Calculated properties

formula, space group, theory, remark, result
orthorhombic PbBrCl, "Pnma, orthorhombic", r2SCAN+rVV10, -, bulk/shear modulus ratio 2.25; longitudinal wave speed cL 2.93 km/s; transverse sound velocity 1.55 km/s; mean sound velocity vm 1.73 km/s; Debye temperature TD 172 K; minimum lattice thermal conductivity κ_min 0.37 W/(m K)
MgCoGe, P4/nmm, r²SCAN, -, maximum spin moment within an atomic sphere 0.36 μB
Rb3NaZn2F9, P-3m1, r²SCAN, -, formation energy per atom -2.71 eV/atom
trigonal Ag14Mn2Se9, "P-3, trigonal", r²SCAN, -, formation energy per atom -0.21 eV/atom
monoclinic K8O3Br2, "C2/m, monoclinic", r2SCAN+rVV10, -, electron occupation of the 3p subshell per potassium atom 6.0; K 3p-band center vs. VBM (occupied states) -13.49 eV; electron occupation of the 2p subshell per oxygen atom 5.4; O 2p-band center vs. VBM (occupied states) -0.23 eV; electron occupation of the 4p subshell per bromine atom 5.7; Br 4p-band center vs. VBM (occupied states) -3.67 eV
monoclinic Ca12P5N2, "C2/m, monoclinic", r2SCAN+rVV10, -, Ca 3d PDOS at EF (states/eV/Ca atom) 0.26; P 3p PDOS at EF (states/eV/P atom) 0.094; N 2p PDOS at EF (states/eV/N atom) 0.047
orthorhombic PbS3O10, "Pbcn, orthorhombic", r²SCAN, -, computed minimum direct energy gap 5.66 eV; computed Eg (with SOC) 4.77 eV
cubic LiFePt6, "Fm-3m, cubic", r²SCAN, -, Fe 3d PDOS at EF (states/eV/Fe atom) 0.46; Pt 5d PDOS at EF (states/eV/Pt atom) 0.71
Mg2Pt3Ge2, R3m, r²SCAN, -, imaginary part of the interband dielectric function at 0.5 eV 75; imaginary part of the interband dielectric function at 0.75 eV 44; imaginary part of the interband dielectric function at 1 eV 38; imaginary part of the interband dielectric function at 1.25 eV 31; imaginary part of the interband dielectric function at 1.5 eV 30; imaginary part of the interband dielectric function at 2 eV 15
tetragonal CaTiO3 perovskite, -, r²SCAN, -, electron effective mass 0.86 mₑ
tetragonal Mn2PdAu9, "P4/mmm, tetragonal", r²SCAN, -, mean Bader basin volume V_Bader of Mn 11.2 Å3; mean Bader basin volume V_Bader of Pd 15.6 Å3; mean Bader basin volume V_Bader of Au 18.5 Å3
tetragonal Sc4Mg3Ru, "P4/mmm, tetragonal", r²SCAN, -, small-sphere absorption in water over the 400–700 nm range 21 μm²/μm³; small-sphere absorption in water over the 700–1350 nm range 6.2 μm²/μm³
monoclinic Na2(OH)Cl, "P21/m, monoclinic", r²SCAN, -, H quadrupolar coupling constant CQ (absolute value) 0.313 MHz; highest NQR transition frequency for H 0.235 MHz; electric field gradient (EFG) Vzz at chlorine nuclei -1.57 ×10²¹ V/m²; η of the EFG at Cl 0.18; Cl quadrupolar coupling constant CQ (absolute value) 3.10 MHz; highest NQR transition frequency for Cl 1.56 MHz
trigonal CsLaSnBr6, "P312, trigonal", r2SCAN+rVV10, -, electric field gradient (EFG) Vzz at cesium nuclei 1.20 ×10²¹ V/m²; η of the EFG at Cs 0.00; Cs quadrupolar coupling constant CQ (absolute value) 0.099 MHz; highest NQR transition frequency for Cs 0.021 MHz; electric field gradient (EFG) Vzz at lanthanum nuclei -0.73 ×10²¹ V/m²; η of the EFG at La 0.00
monoclinic K2Na3TlCl6, "C2/m, monoclinic", HSE06, -, computed energy gap 4.62 eV
Ba6Sr2RhAu, Fm-3m, r²SCAN, -, unscreened free-electron (Drude) plasma energy 2.32 eV; lowest bulk plasmon energy 4.31 eV; width of the transparent region above the plasmon frequency 0.00 eV; −ε1/ε2 at 633 nm 0.59; solar absorptance at zero transmittance 45 %; visible light transmittance of a 10 nm film 48 %
monoclinic La6Pt5Au, "C2/m, monoclinic", r²SCAN, -, real dielectric function ε1(633 nm) -23; Im(ε) at 633 nm 20
tetragonal CrNb2O6, "P42/mnm, tetragonal", r2SCAN+U, -, formation energy relative to the convex hull 4 meV atom⁻¹; D_calc 5.52 g cm⁻³
tetragonal Y2Ni3CuAl4, "P-4m2, tetragonal", r²SCAN, -, intensity reflection coefficient at 450 nm 49 %; intensity reflection coefficient at 550 nm 56 %; intensity reflection coefficient at 633 nm 64 %; intensity reflection coefficient at 650 nm 64 %
monoclinic Sc4GaAsTe2, "P2/m, monoclinic", r²SCAN, -, K0 72 GPa
Cs2Hg5, C2/m, r²SCAN, -, bulk resistivity times mean free path along the axis where the product is largest 49.8 ×10⁻¹⁶ Ω m²
orthorhombic Ca6Pd2Sn, "Immm, orthorhombic", r²SCAN, -, mean net atomic charge of Ca from Bader analysis 1.22 e; mean net atomic charge of Pd from Bader analysis -2.03 e; mean net atomic charge of Sn from Bader analysis -2.42 e
tetragonal La4CoZn3, "P4/mmm, tetragonal", r²SCAN, "metallic, and in good metals electrons carry most of the heat", bulk/shear modulus ratio 1.88; longitudinal wave speed cL 3.60 km/s; transverse sound velocity 2.01 km/s; mean sound velocity vm 2.24 km/s; Debye temperature TD 226 K; minimum lattice thermal conductivity κ_min 0.49 W/(m K)
tetragonal Zr2Pd2CuAuIn2, "P-4m2, tetragonal", r²SCAN, -, electron occupation of the 4d subshell per zirconium atom 3.1; occupied Zr 4d band centre relative to EF -2.50 eV; electron occupation of the 4d subshell per palladium atom 9.3; occupied Pd 4d band centre relative to EF -3.38 eV; electron occupation of the 3d subshell per copper atom 9.7; occupied Cu 3d band centre relative to EF -3.25 eV
tetragonal Fr2Sr2BiSb, "P4mm, tetragonal", r2SCAN+rVV10 shifted to the HSE06 gap, -, "computed absorption onset relative to the band gap 0.47 eV; E_onset (direct absorption, α = 10/μm) 2.14 eV; optical absorption coefficient for vertical transitions at a wavelength of 589 nm 8.0 per μm; ideal PCE at 0.5 μm absorber thickness (direct transitions only) 20.1 %"
monoclinic MgRh4Zn5, "C2/m, monoclinic", r²SCAN, -, plasma frequency ωp 4.57 eV; root-mean-square Fermi velocity 7.75 ×10⁵ m/s; ρ0λ product 18.8 ×10⁻¹⁶ Ω m²; minimum plasma frequency 4.04 eV; ħω_p (max) 5.04 eV; ρ × λ (best axis) 16.5 ×10⁻¹⁶ Ω m²
orthorhombic TiTa2Rh5, "Pbam, orthorhombic", r²SCAN, -, mean Bader basin volume V_Bader of Ti 8.8 Å3; mean Bader basin volume V_Bader of Ta 12.8 Å3; mean Bader basin volume V_Bader of Rh 17.0 Å3
trigonal MgCoMnF6, "P-31c, trigonal", r2SCAN+U, -, Co quadrupolar coupling constant CQ (absolute value) 98.9 MHz; highest NQR transition frequency for Co 21.2 MHz; electric field gradient (EFG) Vzz at manganese nuclei 0.33 ×10²¹ V/m²; η of the EFG at Mn 0.00; Mn quadrupolar coupling constant CQ (absolute value) 2.60 MHz; highest NQR transition frequency for Mn 0.779 MHz
monoclinic Rb3VBr6, "P21/c, monoclinic", r2SCAN+U+rVV10, -, electric field gradient (EFG) Vzz at vanadium nuclei 7.15 ×10²¹ V/m²; η of the EFG at V 0.14; V quadrupolar coupling constant CQ (absolute value) 8.99 MHz; highest NQR transition frequency for V 1.92 MHz
β-NaCaAlF6, -, r²SCAN, -, mean net atomic charge of Na from Bader analysis 0.91 e; mean net atomic charge of Ca from Bader analysis 1.71 e; mean net atomic charge of Al from Bader analysis 2.64 e; mean net atomic charge of F from Bader analysis -0.88 e
tetragonal RuRh5Pt2, "I4/mmm, tetragonal", r²SCAN, -, Ru 4d PDOS at EF (states/eV/Ru atom) 1.39; Rh 4d PDOS at EF (states/eV/Rh atom) 1.07; Pt 5d PDOS at EF (states/eV/Pt atom) 0.79
tetragonal ScNi9Al2, "P4/mmm, tetragonal", r²SCAN, -, single-crystal elastic constant C11 267 GPa; single-crystal elastic constant C12 140 GPa; single-crystal elastic constant C13 154 GPa; single-crystal elastic constant C33 253 GPa; single-crystal elastic constant C44 133 GPa; single-crystal elastic constant C66 126 GPa